Calculated properties

Formula & Functional & Energy from the start [eV] \\
\hline
Si: silicon with 1 Ni, 1 P and 2 H added, and 2 Si removed, structure 2a4aca & PBEsol & -0.39 \\